Calculated properties

At the Hartree-Fock level, tetragonal Cs1 Li1 Na1 S4 Ta1 in I$\bar{4}$, No. 82 shows a calculated energy gap of 9.8 eV. At the HSEsol level, rhombohedral V1 W1 Zr2 in R$\bar{3}$m, No. 166 shows a N(E) within ~0.4 eV of E$_{F}$ of 0.913 states/eV per atom and a largest atomic spin magnetic moment of 2.619 μ_B. At the PBEsol+DMFT level, cubic Ru1 Sn1 in Pm$\bar{3}$m, No. 221 shows a largest paramagnetic-state d-shell local moment at long times of 0.067 μ_B, a largest equal-time local magnetic moment of any d shell of 1.431 μ_B and a m*/m$_{band}$ of 1.146. According to r²SCAN, SrGa2Se2Te2 in Cccm (on the lattice of BaGa2Se2Te2) has a lowest zone-centre optic mode frequency (negative when imaginary) of 31.72 cm⁻¹, an average high-frequency dielectric constant of 6.262 and a mean long-wavelength refractive index of 2.502. According to MACE-MPA-0 (machine-learned potential), MgAs2S6 in C2/m has a heat of formation of -0.2 eV/atom. At the r²SCAN level, Ti3IrCo2 in P4/mmm (remark: doubtful) shows an elastic constant C$_{44}$ of 96.21 GPa, a ν$_{H}$ of 0.293, an aggregate compressional wave velocity V$_{P}$ of 5.832 km s⁻¹, a polycrystalline transverse sound velocity of 3.158 km s⁻¹ and a θ$_{D}$ from elastic constants of 436.6 K. According to HSE06, orthorhombic tritantalum pentanitride (ε$_{biax}$ = +1.5% in the (010) plane) has a calculated lowest direct bandgap of 2.401 eV. According to r²SCAN+SOC, orthorhombic Au1 Pt1 Rh1 Sc1 in Pmmm, No. 47 has a heat of formation of -0.9 eV/atom. At the LDA (VWN) level, Sc2MnNiAu8 in I4/mmm shows a net magnetization of 0.3 μ_B/atom. According to HSEsol+SOC, hexagonal Ag2 Al1 Y1 in P6$_{3}$/mmc, No. 194 (keeping the YPd$_{2}$Al lattice) has a calculated energy gap of 0.0 eV. According to LMBJ, trigonal Mg3 O4 Zn1 in P3m1, No. 156 (+2% uniaxial deformation along [0001]) has a calculated lowest direct bandgap of 4.019 eV. At the optPBE-vdW level, KLuO2 in P63/mmc shows a bulk modulus B of 91 GPa. According to G0W0+BSE, CsPbTlCl6 in P312 has a binding energy of the first direct exciton of 1.424 eV, an excitation energy of the lowest-lying bright excitonic state of 3.491 eV and an index of refraction at 589 nm (excitons included) of 1.762. According to HISS, trigonal In1 Sn1 Te3 in P$\bar{3}$1m, No. 162 has a calculated energy gap of 0.9 eV. According to HSE06, trigonal Al1 C1 N1 Si1 in P3m1, No. 156 (under 4 GPa pressure) has a calculated energy gap of 4.5 eV. According to rev-vdW-DF2, monoclinic Ge1 Li2 S2 Se2 Sr1 in C2, No. 5 (ε$_{biax}$ = -2% in the (001) plane) has a volume of 22 Å^3/atom.